Calculated properties

Q: What does scalar-relativistic PBE0 give for an isolated pair of neutral Al and As atoms (lowest electronic state found, head-on collision, by centre-of-mass energy) (remark: not checked against measurements)?
A: The distance of closest approach (at 1000 eV) is 0.474 Å and the distance of closest approach (at 3000 eV) is 0.314 Å.

Task: estimate the scalar-relativistic Hartree-Fock result for the isolated neutral As–Se diatomic system (head-on impact, CM-frame energies, lowest electronic state obtained) (remark: not checked against measurements).
Answer: distance of closest approach (at 1 eV) 1.832 Å, distance of closest approach (at 3 eV) 1.730 Å, distance of closest approach (at 10 eV) 1.555 Å, distance of closest approach (at 30 eV) 1.337 Å, distance of closest approach (at 100 eV) 1.057 Å and distance of closest approach (at 300 eV) 0.818 Å

Task: estimate the scalar-relativistic Hartree-Fock result for the isolated neutral P–S diatomic system (head-on impact, CM-frame energies, lowest electronic state obtained) (remark: not checked against measurements).
Answer: distance of closest approach (at 1 eV) 1.571 Å, distance of closest approach (at 3 eV) 1.505 Å, distance of closest approach (at 10 eV) 1.368 Å, distance of closest approach (at 30 eV) 1.182 Å, distance of closest approach (at 100 eV) 0.909 Å and distance of closest approach (at 300 eV) 0.641 Å

Q: What does scalar-relativistic CCSD(T) give for an isolated pair of neutral Ar and Fe atoms (lowest electronic state found, head-on collision, by centre-of-mass energy) (remark: not checked against measurements)?
A: The distance of closest approach (at 3 eV) is 1.844 Å, the distance of closest approach (at 30 eV) is 1.211 Å, the distance of closest approach (at 100 eV) is 0.909 Å, the distance of closest approach (at 300 eV) is 0.694 Å, the distance of closest approach (at 1000 eV) is 0.4838 Å and the distance of closest approach (at 3000 eV) is 0.3242 Å.

Task: estimate the scalar-relativistic MP2 result for the isolated neutral Li–Ir diatomic system (head-on impact, CM-frame energies, lowest electronic state obtained) (remark: not checked against measurements; lacks spin-orbit coupling, which matters here).
Answer: distance of closest approach (at 1 eV) 1.546 Å, distance of closest approach (at 3 eV) 1.416 Å, distance of closest approach (at 10 eV) 1.181 Å, distance of closest approach (at 30 eV) 0.965 Å and distance of closest approach (at 100 eV) 0.733 Å

Q: What does scalar-relativistic MP2 give for an isolated pair of neutral Mn and Os atoms (lowest electronic state found, head-on collision, by centre-of-mass energy) (remark: not checked against measurements; lacks spin-orbit coupling, which matters here; far from CCSD(T), as second order isn't enough)?
A: The distance of closest approach (at 30 eV) is 1.259 Å.

Q: What does scalar-relativistic ωB97M-V give for an isolated pair of neutral Ti and Ir atoms (lowest electronic state found, head-on collision, by centre-of-mass energy) (remark: not checked against measurements; lacks spin-orbit coupling, which matters here)?
A: The distance of closest approach (at 1 eV) is 1.586 Å, the distance of closest approach (at 3 eV) is 1.535 Å, the distance of closest approach (at 10 eV) is 1.424 Å, the distance of closest approach (at 30 eV) is 1.268 Å and the distance of closest approach (at 100 eV) is 1.054 Å.

Task: estimate the scalar-relativistic r2SCAN result for the isolated neutral N–Mo diatomic system (head-on impact, CM-frame energies, lowest electronic state obtained) (remark: not checked against measurements).
Answer: distance of closest approach (at 1 eV) 1.278 Å, distance of closest approach (at 3 eV) 1.240 Å, distance of closest approach (at 10 eV) 1.148 Å, distance of closest approach (at 30 eV) 1.008 Å, distance of closest approach (at 100 eV) 0.817 Å and distance of closest approach (at 300 eV) 0.627 Å

Q: What does scalar-relativistic LDA give for the isolated neutral Be–C diatomic system (head-on impact, CM-frame energies, lowest electronic state obtained) (remark: not checked against measurements)?
A: The distance of closest approach (at 1000 eV) is 0.1579 Å and the distance of closest approach (at 3000 eV) is 0.0754 Å.

Task: estimate the scalar-relativistic ωB97M-V result for the isolated neutral As–Sb diatomic system (head-on impact, CM-frame energies, lowest electronic state obtained) (remark: not checked against measurements).
Answer: distance of closest approach (at 1 eV) 1.843 Å, distance of closest approach (at 3 eV) 1.774 Å, distance of closest approach (at 10 eV) 1.626 Å, distance of closest approach (at 30 eV) 1.417 Å, distance of closest approach (at 100 eV) 1.142 Å and distance of closest approach (at 300 eV) 0.904 Å

Task: estimate the scalar-relativistic Hartree-Fock result for an isolated pair of neutral Xe and Hf atoms (lowest electronic state found, head-on collision, by centre-of-mass energy) (remark: not checked against measurements).
Answer: distance of closest approach (at 300 eV) 1.013 Å, distance of closest approach (at 1000 eV) 0.749 Å and distance of closest approach (at 3000 eV) 0.551 Å

Task: estimate the scalar-relativistic ωB97M-V result for the isolated neutral Cs–Pb diatomic system (head-on impact, CM-frame energies, lowest electronic state obtained) (remark: not checked against measurements; lacks spin-orbit coupling, which matters here).
Answer: distance of closest approach (at 1 eV) 2.542 Å, distance of closest approach (at 3 eV) 2.317 Å, distance of closest approach (at 10 eV) 2.004 Å, distance of closest approach (at 30 eV) 1.687 Å and distance of closest approach (at 100 eV) 1.344 Å

Task: estimate the scalar-relativistic PBE0 result for the isolated neutral Co–I diatomic system (head-on impact, CM-frame energies, lowest electronic state obtained) (remark: not checked against measurements).
Answer: distance of closest approach (at 1 eV) 1.833 Å, distance of closest approach (at 3 eV) 1.750 Å, distance of closest approach (at 10 eV) 1.583 Å, distance of closest approach (at 30 eV) 1.366 Å, distance of closest approach (at 100 eV) 1.096 Å and distance of closest approach (at 300 eV) 0.866 Å

Q: What does scalar-relativistic Hartree-Fock give for the isolated neutral Y–Cs diatomic system (head-on impact, CM-frame energies, lowest electronic state obtained) (remark: not checked against measurements)?
A: The distance of closest approach (at 1000 eV) is 0.710 Å and the distance of closest approach (at 3000 eV) is 0.503 Å.

Task: estimate the scalar-relativistic MP2 result for the isolated neutral Al–Ni diatomic system (head-on impact, CM-frame energies, lowest electronic state obtained) (remark: not checked against measurements; less sure, as one determinant describes the pair poorly).
Answer: distance of closest approach (at 100 eV) 0.873 Å

Task: estimate the scalar-relativistic ωB97M-V result for the isolated neutral He–Pb diatomic system (head-on impact, CM-frame energies, lowest electronic state obtained) (remark: not checked against measurements; lacks spin-orbit coupling, which matters here).
Answer: distance of closest approach (at 1 eV) 1.828 Å, distance of closest approach (at 3 eV) 1.552 Å, distance of closest approach (at 10 eV) 1.249 Å, distance of closest approach (at 30 eV) 0.984 Å and distance of closest approach (at 100 eV) 0.710 Å